Computed values

orthorhombic TiSi (titanium monosilicide) [Cmmm, No. 65], (100) surface plane, 7.3 Å film; LDA (VWN) (remark: doubtful: it includes the strain energy of another functional's geometry); surface formation energy: 2.01 J/m²
B1 zinc(II) oxide (110), 10.7 Å film; PBEsol+U (remark: doubtful: it includes the strain energy of another functional's geometry); surface formation energy: 1.66 J/m²
ZnSnAsP [Cc], (010) surface, 4.1 Å film; WC (remark: doubtful: it includes the strain energy of another functional's geometry); surface formation energy: 0.64 J/m²
cubic Ni₂CuZn (110) [Fm3̄m, No. 225], 4.0 Å film; PET-OMat-S (machine-learned potential); surface formation energy: 1.61 J/m²
CoFe [R-3m], (11-20) surface, 6.3 Å film; EAM (force field); surface formation energy: 2.02 J/m²
rock-salt cesium chloride (110), 4.9 Å film; DFT (PBEsol); surface formation energy: 0.17 J/m²
rock-salt YN [Fm-3m], (001) surface, 22.1 Å film; SCAN (remark: doubtful: it includes the strain energy of another functional's geometry); surface formation energy: 1.15 J/m²
trigonal Ga₂AlPAs₂ (112̄0) [P3m1, No. 156], 6.0 Å film; DFT (PBE); surface formation energy: 0.70 J/m²
trigonal MgZnTe₂ (112̄0) [P3m1, No. 156], 8.9 Å film; PW91 (remark: doubtful: it includes the strain energy of another functional's geometry); surface formation energy: 0.28 J/m²
delafossite LaCuO₂ (112̄0) [R3̄m, No. 166], 5.7 Å film; PET-MAD-S 1.6 (machine-learned potential); surface formation energy: 0.89 J/m²
orthorhombic ZrGa₂ (010) [Cmmm, No. 65], 13.0 Å film; DFT (PBE); surface formation energy: 1.19 J/m²
rhombohedral VAlO₃ (0001) [R3̄, No. 148], 4.5 Å film; DFT (PBE) (remark: doubtful: it includes the strain energy of another functional's geometry); surface formation energy: 1.59 J/m²
tetragonal LaRu₂As₂ (100) [I4/mmm, No. 139], 8.4 Å film; DFT (PBEsol); surface formation energy: 1.55 J/m²
clausthalite (lead(II) selenide), (001) surface plane, 15.4 Å film; SCAN; surface formation energy: 0.26 J/m²
RuNiSi4 [R-3m], (11-20) surface, 5.8 Å film; DFT (PBE) (remark: doubtful: it includes the strain energy of another functional's geometry); surface formation energy: 1.32 J/m²
cubic BaCl2 [Fm-3m], (111) surface, 8.4 Å film; DFT (PBEsol); surface formation energy: 0.20 J/m²
rhombohedral InPb (112̄0) [R3̄m, No. 166], 10.5 Å film; RPBE (remark: doubtful: it includes the strain energy of another functional's geometry); surface formation energy: 0.29 J/m²
orthorhombic indium monosulfide (010), 16.0 Å film; DFT (PBEsol); surface formation energy: 0.78 J/m²
Si5C3 [Cm], (010) surface, 4.8 Å film; r2SCAN meta-GGA (remark: doubtful: it includes the strain energy of another functional's geometry); surface formation energy: 1.27 J/m²
orthorhombic NiSi (nickel monosilicide) [Pmmn, No. 59], (001) surface plane, 9.4 Å film; DFT (PBE) (remark: doubtful: it includes the strain energy of another functional's geometry); surface formation energy: 1.87 J/m²
hexagonal TaSiC₂ (112̄0) [P6₃mc, No. 186], 6.4 Å film; RPBE (remark: doubtful: it includes the strain energy of another functional's geometry); surface formation energy: 1.71 J/m²
LuNi2B2C [I4/mmm], (100) surface, 6.9 Å film; AM05 (remark: doubtful: it includes the strain energy of another functional's geometry); surface formation energy: 2.72 J/m²
tetragonal HfO₂ (hafnium dioxide) [P4₂/nmc, No. 137], (100) surface plane, 10.8 Å film; DFT (PBEsol) (remark: doubtful: it includes the strain energy of another functional's geometry); surface formation energy: 1.19 J/m²
tetragonal Sr₂TiSnO₆ (100) [I4/m, No. 87], 5.6 Å film; SevenNet-0+D3(BJ) (machine-learned potential); surface formation energy: 1.12 J/m²